Task: estimate the r2SCAN+rVV10 result for a neutral missing O atom (next to 1 Co) in CoHfSr4O8 (Cmmm) (28 atoms per supercell) (remark: doubtful: the moment doesn't fit the electron count, so bands are partly filled on this k-mesh).
Answer: total spin magnetic moment of the cell 7.68 μ_B and max. atomic spin moment ms 2.994 μ_B

Task: estimate the DFT-LDA result for the (110) surface of Y4CN (Imma) (5.0 Å film).
Answer: calculated band gap 0.00 eV

Q: What does HSE give for a neutral Sn antisite on the Zn site in SnZnCa2 (P4/mmm) (32-atom host supercell, chemical potentials taken from the elemental phases) (remark: doubtful: it includes the strain energy of another functional's geometry)?
A: The E_form is -0.29 eV.

Task: estimate the r²SCAN result for Ag substituting for Au (site 2 of 3) in Sr2Au4ZnAl3 (P-4m2) (12.5% Ag).
Answer: DOS near EF (about ±0.4 eV) 0.486 states/eV per atom